Simulation summary

RPBE//r2SCAN+rVV10 run on α-quartz SiO2(0001) with 9.7 geminal silanols per nm², etch step (*O)2SiF(OH) + HF(g) + NH3(g) → (*O)2SiF2 + H2O(g) + NH3(g) (HF replacing OH, with NH3 as the proton's relay), 1.44 nm² cell (remark: r2SCAN+rVV10 missed its lab check on barriers; a higher saddle may lie on the way; the saddle covers only a later part of the step; the saddle may be that of another motion) finished: transition-state energy relative to the separated reactants = 0.20 eV
r2SCAN on r2SCAN+rVV10 geometries run on Si52N56H16 model of Si-rich a-SiN:H with 13% hydrogen content, reaction Si-H + NH3 → Si-NH2 + H2 of one molecule with one Si-H bond, at one 1.49 Å bond picked as typical, with the attacked Si bonded to 1 H, 2 N and 1 Si, and the leaving H to 1 Si (remark: barely checked against measurements; the glass is a bond-switching model; probably about 0.2 eV too low, to judge by coupled cluster on molecules; a higher saddle may lie on the way) finished: reaction barrier measured from the free molecule and the empty glass = 1.76 eV, E_TS − E(lowest state of the molecule beside the bond) = 0.50 eV
rev-vdW-DF2 on r2SCAN+rVV10 geometries run on amorphous La2Si2O7, reaction La-O + NH3 → La-NH2 + H-O of one molecule with one La-O bond, at one 2.64 Å bond picked as typical, with the attacked La bonded to 8 O, and the leaving O to 1 Si and 3 La at angles of 94°, 98° and 113° to the bond (remark: barely checked against measurements; a learned potential made the glass; other bonds change too; probably about 0.2 eV too low, to judge by coupled cluster on molecules; the search is unsure in glasses with a metal; the attacked bond doesn't fully break; a higher saddle may lie on the way) finished: reaction barrier measured from the free molecule and the empty glass = 1.77 eV, E_TS − E(lowest state of the molecule beside the bond) = 1.50 eV
rev-vdW-DF2 on r2SCAN+rVV10 geometries run on MgSiO3 in the amorphous state, reaction Si-O + HBr → Si-Br + H-O of one molecule with one Si-O bond, lowest found in a search over such bonds (remark: barely checked against measurements; a learned potential made the glass; probably about 0.2 eV too low, to judge by coupled cluster on molecules; the search is unsure in glasses with a metal; the molecule may have easier ways to react; a higher saddle may lie on the way) finished: reaction barrier measured from the free molecule and the empty glass = 1.21 eV
PBE0-D3(BJ) on r2SCAN+rVV10 geometries run on GeSe in the amorphous state, reaction Ge-Se + CH3OH → Ge-OCH3 + H-Se of one molecule with one Ge-Se bond, at one 2.4 Å bond picked as typical, with the attacked Ge bonded to 2 Se and 2 Ge, and the leaving Se to 2 Ge at an angle of 96° to the bond (remark: barely checked against measurements; a learned potential made the glass; probably about 0.2 eV too low, to judge by coupled cluster on molecules) finished: reaction barrier measured from the free molecule and the empty glass = 2.49 eV, E_TS − E(lowest state of the molecule beside the bond) = 3.17 eV
r2SCAN on r2SCAN+rVV10 geometries run on borosilicate glass with four B to 15 Si (modelled as Si30B8O72), reaction Si-O + NH3 → Si-NH2 + H-O of one molecule with one Si-O bond, at one 1.62 Å bond picked for a low transition state, with the attacked Si bonded to 4 O, and the leaving O to 1 B and 1 Si at an angle of 126° to the bond (remark: barely checked against measurements; the glass is a bond-switching model; probably about 0.2 eV too low, to judge by coupled cluster on molecules; the highest of 2 saddles; a higher saddle may lie on the way) finished: reaction barrier measured from the free molecule and the empty glass = 0.91 eV, E_TS − E(lowest state of the molecule beside the bond) = 0.93 eV
PBE0-D3(BJ) on r2SCAN+rVV10 geometries run on HfSiO4 in the amorphous state, reaction Si-O + NH3 → Si-NH2 + H-O of one molecule with one Si-O bond, at one 1.59 Å bond picked for a low product, with the attacked Si bonded to 4 O, and the leaving O to 1 Si and 1 Hf at an angle of 103° to the bond (remark: barely checked against measurements; a learned potential made the glass; probably about 0.2 eV too low, to judge by coupled cluster on molecules; the search is unsure in glasses with a metal; the highest of 2 saddles) finished: reaction barrier measured from the free molecule and the empty glass = 0.72 eV, E_TS − E(lowest state of the molecule beside the bond) = 1.09 eV
r2SCAN+rVV10 run on Al2SiO5 in the amorphous state, reaction Si-O + H2 → Si-H + H-O of one molecule with one Si-O bond, at one 1.64 Å bond picked as typical, with the attacked Si bonded to 4 O, and the leaving O to 1 Si and 2 Al at angles of 128° and 132° to the bond (remark: barely checked against measurements; a learned potential made the glass; other bonds change too; probably about 0.2 eV too low, to judge by coupled cluster on molecules; the search is unsure in glasses with a metal) finished: reaction barrier measured from the free molecule and the empty glass = 2.76 eV, E_TS − E(lowest state of the molecule beside the bond) = 2.68 eV
RPBE//r2SCAN+rVV10 run on bare Cu2O(111), reaction InMe3 → InMe2* + Me* (dissociative adsorption), 1.24 nm² cell (remark: r2SCAN+rVV10 missed its lab check on barriers; a lower path may exist; the reference surface relaxed to a lower form; the surface rearranged as it relaxed) finished: transition-state energy relative to the separated reactants = -0.29 eV, reverse activation barrier E_a,r = 0.32 eV
rev-vdW-DF2 on r2SCAN+rVV10 geometries run on fluorinated silicate glass (SiOF) containing 7 at.% F (Si36F8O68 cell), reaction Si-O + HBr → Si-Br + H-O of one molecule with one Si-O bond, at one 1.62 Å bond picked for a low transition state, with the attacked Si bonded to 1 F and 3 O, and the leaving O to 2 Si at an angle of 122° to the bond (remark: barely checked against measurements; the glass is a bond-switching model; probably about 0.2 eV too low, to judge by coupled cluster on molecules; the attacked bond doesn't fully break) finished: reaction barrier measured from the free molecule and the empty glass = 0.99 eV, E_TS − E(lowest state of the molecule beside the bond) = 0.87 eV
rev-vdW-DF2 on r2SCAN+rVV10 geometries run on amorphous SiC:H dielectric whose H atomic fraction is 42% (represented by Si40C44H60), reaction Si-C + HBr → Si-Br + H-C of one molecule with one Si-C bond, mean over 3 typical bonds (remark: barely checked against measurements; the glass is a bond-switching model; probably about 0.2 eV too low, to judge by coupled cluster on molecules; many such bonds gave no path; at some sites a higher saddle may lie on the way) finished: reaction barrier measured from the free molecule and the empty glass = 2.44 eV, E_TS − E(lowest state of the molecule beside the bond) = 0.97 eV
r2SCAN+rVV10 run on GeSe2 in the amorphous state, reaction Ge-Se + HF → Ge-F + H-Se of one molecule with one Ge-Se bond, lowest found in a search over such bonds (remark: barely checked against measurements; a learned potential made the glass; probably about 0.2 eV too low, to judge by coupled cluster on molecules) finished: reaction barrier measured from the free molecule and the empty glass = 0.35 eV
rev-vdW-DF2 on r2SCAN+rVV10 geometries run on La2O3 in the amorphous state, reaction La-O + NH3 → La-NH2 + H-O of one molecule with one La-O bond, mean over 3 typical bonds (remark: barely checked against measurements; a learned potential made the glass; probably about 0.2 eV too low, to judge by coupled cluster on molecules; the search is unsure in glasses with a metal; at some sites the attacked bond doesn't fully break; at some sites a higher saddle may lie on the way; at some sites it includes a lasting rearrangement of the glass) finished: reaction barrier measured from the free molecule and the empty glass = 1.13 eV
r2SCAN+rVV10 run on amorphous Ta3N5, reaction Ta-N + NH3 → Ta-NH2 + H-N of one molecule with one Ta-N bond, at one 2.06 Å bond picked as typical, with the attacked Ta bonded to 5 N, and the leaving N to 4 Ta at angles of 100°, 112° and 134° to the bond (remark: barely checked against measurements; a learned potential made the glass; other bonds change too; probably about 0.2 eV too low, to judge by coupled cluster on molecules; the search is unsure in glasses with a metal; the attacked bond doesn't fully break) finished: reaction barrier measured from the free molecule and the empty glass = 2.24 eV
rev-vdW-DF2 on r2SCAN+rVV10 geometries run on silicon (amorphous, hydrogenated, 10 at.% H, cell formula H12Si108), reaction Si-Si + HBr → Si-Br + H-Si of one molecule with one Si-Si bond, at one 2.29 Å bond picked as typical, with the attacked Si bonded to 1 H and 3 Si, and the leaving Si to 4 Si at angles of 103°, 113° and 123° to the bond (remark: barely checked against measurements; a learned potential made the glass; some cells of the glass have a lower form; probably about 0.2 eV too low, to judge by coupled cluster on molecules; the attacked bond doesn't fully break) finished: reaction barrier measured from the free molecule and the empty glass = 1.01 eV
r2SCAN+rVV10 run on H/Si(100)-(2×1) with H-Si-Si-H dimers, etch step (*Si)2(*SiH)SiH + Br(g) → (*Si)2(*SiH)Si• + HBr(g) (Br• taking H), 1.18 nm² cell (remark: this method missed its lab check on barriers; a barrierless path may exist; a lower path may exist; semilocal DFT tends to lower or remove radicals' barriers; the saddle may be that of another motion; without the halogen atom's spin-orbit coupling) finished: transition-state energy relative to the separated reactants = -0.81 eV
rev-vdW-DF2 on r2SCAN+rVV10 geometries run on InGaZnO4 in the amorphous state, reaction Ga-O + CH3OH → Ga-OCH3 + H-O of one molecule with one Ga-O bond, at one 1.86 Å bond picked as typical, with the attacked Ga bonded to 5 O, and the leaving O to 2 Ga, 1 In and 1 Zn at angles of 91°, 100° and 158° to the bond (remark: barely checked against measurements; a learned potential made the glass; other bonds change too; probably about 0.2 eV too low, to judge by coupled cluster on molecules; the search is unsure in glasses with a metal; the attacked bond doesn't fully break; includes a lasting rearrangement of the glass) finished: reaction barrier measured from the free molecule and the empty glass = 2.92 eV